{"compound": "gas-phase reaction BCl2(NiPr2) → BCl2(NHiPr) + propene", "method": "transition-state theory on PBE0-D3(BJ)", "remark": "not checked against measurements", "log10 of the HPL rate constant k∞ in s⁻¹ at 200 °C": -19.3, "log10 of the HPL rate constant k∞ in s⁻¹ at 300 °C": -13.4, "log10 of the HPL rate constant k∞ in s⁻¹ at 400 °C": -9.3}
{"compound": "the gas-phase reaction SnCl3(NEt2) → SnCl3(NHEt) + C2H4", "method": "transition-state theory on r2SCAN-D4//PBE0-D3(BJ)", "remark": "not checked against measurements", "log10 of the HPL rate constant k∞ in s⁻¹ at 200 °C": -13.0, "log10 of the HPL rate constant k∞ in s⁻¹ at 300 °C": -8.3, "log10 of the HPL rate constant k∞ in s⁻¹ at 400 °C": -5.1}
{"compound": "the gas-phase reaction ZnH2 → Zn + H2", "method": "transition-state theory on ωB97M-V//PBE0-D3(BJ)", "remark": "not checked against measurements; spin-contaminated", "log10 of the HPL rate constant k∞ in s⁻¹ at 200 °C": -23.0, "log10 of the HPL rate constant k∞ in s⁻¹ at 300 °C": -16.4, "log10 of the HPL rate constant k∞ in s⁻¹ at 400 °C": -11.8}
{"compound": "gas-phase reaction S(OEt)2 → S(OH)(OEt) + C2H4", "method": "transition-state theory on ωB97M(2)//ωB97M-V", "remark": "not checked against measurements", "log10 of the HPL rate constant k∞ in s⁻¹ at 200 °C": -13.6, "log10 of the HPL rate constant k∞ in s⁻¹ at 300 °C": -8.8, "log10 of the HPL rate constant k∞ in s⁻¹ at 400 °C": -5.4}
{"compound": "the gas-phase reaction AlCl2(NiPr2) → AlHCl2 + iPrN=CMe2", "method": "transition-state theory on ωB97M(2)//PBE0-D3(BJ)", "remark": "not checked against measurements; the saddle lies below the separated products", "log10 of the HPL rate constant k∞ in s⁻¹ at 200 °C": -1.3, "log10 of the HPL rate constant k∞ in s⁻¹ at 300 °C": 1.3, "log10 of the HPL rate constant k∞ in s⁻¹ at 400 °C": 3.1}
{"compound": "gas-phase reaction NbO(OtBu)3 → NbO(OH)(OtBu)2 + Me2C=CH2", "method": "transition-state theory on r2SCAN-D4//PBE0-D3(BJ)", "remark": "not checked against measurements", "log10 of the HPL rate constant k∞ in s⁻¹ at 200 °C": -7.4, "log10 of the HPL rate constant k∞ in s⁻¹ at 300 °C": -3.5, "log10 of the HPL rate constant k∞ in s⁻¹ at 400 °C": -0.8}
{"compound": "gas-phase reaction Sr(NEt2)2 → SrH(NEt2) + EtN=CHMe", "method": "transition-state theory on CCSD(T)//PBE0-D3(BJ)", "remark": "not checked against measurements; the saddle lies below the separated products", "log10 of the HPL rate constant k∞ in s⁻¹ at 200 °C": 2.0, "log10 of the HPL rate constant k∞ in s⁻¹ at 300 °C": 4.8, "log10 of the HPL rate constant k∞ in s⁻¹ at 400 °C": 6.1}
{"compound": "gas-phase reaction ZnCl(NiPr2) → ZnCl(NHiPr) + propene", "method": "transition-state theory on CCSD(T)//PBE0-D3(BJ)", "remark": "not checked against measurements", "log10 of the HPL rate constant k∞ in s⁻¹ at 200 °C": -16.7, "log10 of the HPL rate constant k∞ in s⁻¹ at 300 °C": -11.5, "log10 of the HPL rate constant k∞ in s⁻¹ at 400 °C": -7.8}
{"compound": "gas-phase reaction Si(OMe)3(OtBu) → Si(OH)(OMe)3 + Me2C=CH2", "method": "transition-state theory on r2SCAN-D4//PBE0-D3(BJ)", "remark": "not checked against measurements", "log10 of the HPL rate constant k∞ in s⁻¹ at 200 °C": -9.0, "log10 of the HPL rate constant k∞ in s⁻¹ at 300 °C": -4.9, "log10 of the HPL rate constant k∞ in s⁻¹ at 400 °C": -2.1}
{"compound": "gas-phase reaction HfCp2(NMe2)2 → HfCp2H(NMe2) + MeN=CH2", "method": "transition-state theory on ωB97M(2)//PBE0-D3(BJ)", "remark": "not checked against measurements", "log10 of the HPL rate constant k∞ in s⁻¹ at 200 °C": -11.3, "log10 of the HPL rate constant k∞ in s⁻¹ at 300 °C": -7.0, "log10 of the HPL rate constant k∞ in s⁻¹ at 400 °C": -4.1}
{"compound": "gas-phase reaction TaF4(NHtBu) → TaF4(NH2) + Me2C=CH2", "method": "transition-state theory on r2SCAN-D4//PBE0-D3(BJ)", "remark": "not checked against measurements", "log10 of the HPL rate constant k∞ in s⁻¹ at 200 °C": -8.9, "log10 of the HPL rate constant k∞ in s⁻¹ at 300 °C": -4.8, "log10 of the HPL rate constant k∞ in s⁻¹ at 400 °C": -1.9}
{"compound": "the gas-phase reaction In(OiPr) → In(OH) + propene", "method": "transition-state theory on ωB97M(2)//PBE0-D3(BJ)", "remark": "not checked against measurements", "log10 of the HPL rate constant k∞ in s⁻¹ at 200 °C": -15.7, "log10 of the HPL rate constant k∞ in s⁻¹ at 300 °C": -10.6, "log10 of the HPL rate constant k∞ in s⁻¹ at 400 °C": -7.0}